Computed values

matlockite-type SrClF (space group P4/nmm) by HSE06+D3 -> ΔH_f -3.6 eV per atom